r2SCAN+rVV10 run on (2×1)-reconstructed Si(100) carrying one H on every dimer atom, etch step (*Si)2(*SiH)SiCl + Cl2(g) → (*Si)2SiCl2 + *SiHCl (Cl2 breaking the Si-Si dimer bond), cell area 1.18 nm² finished: Si-Cl distance at the transition state (a bond that the reaction forms, shorter of two) = 2.68 Å, Si-Cl distance at the transition state (a bond that the reaction forms, longer of two) = 4.71 Å, Cl···Cl separation in the transition state, a bond that is broken = 2.18 Å, Si···Si separation in the transition state, a bond that is broken = 2.63 Å, lower bound on the imaginary frequency of the transition state = 107 cm-1